{"compound": "potassium tetraperoxotantalate", "space_group": "I-42m, No. 121", "system": "negative charge carriers (e⁻)", "method": "HSE06 + spin-orbit coupling", "(S²σ/τ)_max at T = 300 K subject to abs(S) ≥ 100 μV/K [×10¹⁰ W/(m K² s)]": 7.2}